Computed values

hexagonal GaN, $\mathrm{V_{Ga}}$-$\mathrm{H_{i}}$, charge -1, spin 1/2, about C1 symmetry, nucleus: H with 1 N at 1.03 Å, part of the defect, 2.76 Å from the atom with the most spin; DD-PBE0 on HSE06 geometries; isotropic component of the ¹H hyperfine tensor: 0.39 MHz; ¹H anisotropic hyperfine constant b (A∥ = a + 2b): 3.52 MHz; spin density integrated over the atom's Voronoi cell: 0.004 electrons
sublimation 2 Zn(C4H7O2)2(s) → Zn2C16H28O8(g) (C4H7O2 has SMILES CC(C)C(=O)[O-]), chain structure, space group P21, 4 formula units per primitive cell; r2SCAN-D4//rev-vdW-DF2 (remark: the same calculation in rev-vdW-DF2 missed its lab check on differences between like compounds; the volume may be wrong, to judge by measurements); static energy of sublimation ΔE$_{sub}$, phonons and molecular vibrations excluded: 236.7 kJ/mol; ΔH$_{subl}$ at 298 K (est., static energy less 2RT): 231.7 kJ/mol